DFT results

rhombohedral vanadium chromium aluminum oxide VCr2AlO6 (R3)
functional: PW91
remark: not the ground state
largest local spin magnetic moment μ_spin: 2.895 Bohr magnetons

cobalt palladium chloride CoPd5Cl2, 2D slab
functional: HSE06
largest local spin magnetic moment μ_spin: 2.585 Bohr magnetons

Cs3V2F9 (P63/mmc)
functional: PBE+U
largest local spin magnetic moment μ_spin: 1.890 Bohr magnetons

orthorhombic potassium rubidium nickel oxide KRb3Ni2O4 (Amm2), biaxially strained by +1.2% in the (001) plane
functional: r2SCAN
largest local spin magnetic moment μ_spin: 1.280 Bohr magnetons